Simulation summary

CaSnF₆ (Fm3̄m) was studied in r2SCAN+rVV10, where its bulk modulus equals 64 GPa. Within r2SCAN meta-GGA, AgCd₁₅Be₈O₂₄ (P1) is found to have a bulk modulus of 137 GPa. ZnAl2Se4 (Fd-3m) was studied in r2SCAN+rVV10, where its bulk modulus equals 78 GPa. Measurements on ZnAl2Se4 (defect chalcopyrite, I-4) find a bulk modulus of 43.7 GPa (second-order Birch-Murnaghan fit, high-pressure X-ray diffraction). Mo₃FeB₃ (Cmcm) was studied in r2SCAN meta-GGA, where its bulk modulus equals 300 GPa. Mn₄Ru₃Ga₂ (P1̄) was studied in r2SCAN meta-GGA, where its bulk modulus equals 148 GPa. La₅IrSe₄ (I4/mmm) was studied in r2SCAN meta-GGA, where its bulk modulus equals 70 GPa. Within r2SCAN meta-GGA, Gd2ZrO5 (Pnma) is found to have a bulk modulus of 125 GPa. Y₅Pd₂Te₂ (Cmce) was studied in r2SCAN meta-GGA, where its bulk modulus equals 63 GPa.